Simulation summary

Na4Cu2NiF10 [P-1]
functional: r²SCAN
crystal density: 3.85 g/cm^3
energy relative to competing phases: 17 meV atom⁻¹
cohesive energy of the solid: 3.95 eV/atom

Cu18Zn2O15 [I41/a]
functional: r²SCAN+rVV10
crystal density: 6.07 g/cm^3
energy relative to competing phases: 57 meV atom⁻¹
cohesive energy of the solid: 4.17 eV/atom

Zn2AlO2(AsO4) [Aem2]
functional: r²SCAN+rVV10
crystal density: 5.25 g/cm^3
energy relative to competing phases: 24 meV atom⁻¹
cohesive energy of the solid: 4.75 eV/atom

ZnAlN [R3m], spin-restricted
functional: r²SCAN
crystal density: 4.73 g/cm^3
cohesive energy of the solid: 4.16 eV/atom
DOS at the Fermi level: 0.159 per eV per atom

Ca2PtGeP4 [P1]
functional: r²SCAN
crystal density: 4.67 g/cm^3
energy relative to competing phases: 64 meV atom⁻¹
cohesive energy of the solid: 4.30 eV/atom

Ag22Cd17S8 [P-4m2]
functional: r²SCAN+rVV10
crystal density: 7.83 g/cm^3
energy relative to competing phases: 30 meV atom⁻¹
cohesive energy of the solid: 2.77 eV/atom
DOS at the Fermi level: 0.19 per eV per atom

BiGaO3 [P63/mmc]
functional: r²SCAN
crystal density: 8.07 g/cm^3
energy relative to competing phases: 162 meV atom⁻¹
cohesive energy of the solid: 4.27 eV/atom

chalcopyrite CdGeP2
functional: r²SCAN
crystal density: 4.57 g/cm^3
energy relative to competing phases: -18 meV atom⁻¹
cohesive energy of the solid: 3.10 eV/atom
lab value: density 4.48 g/cm³ (chalcopyrite)

AgTiVO5 [P-1]
functional: r²SCAN
crystal density: 4.88 g/cm^3
energy relative to competing phases: 24 meV atom⁻¹
cohesive energy of the solid: 5.69 eV/atom

ClF5 [Cmc21]
functional: r²SCAN
crystal density: 2.48 g/cm^3
energy relative to competing phases: -202 meV atom⁻¹
cohesive energy of the solid: 1.61 eV/atom

Cu2Al2O5 [P-1]
functional: r²SCAN
crystal density: 4.90 g/cm^3
energy relative to competing phases: 31 meV atom⁻¹
cohesive energy of the solid: 5.39 eV/atom

SrCaFe(PO4)2 [P-1]
functional: r²SCAN+U
crystal density: 3.76 g/cm^3
energy relative to competing phases: 15 meV atom⁻¹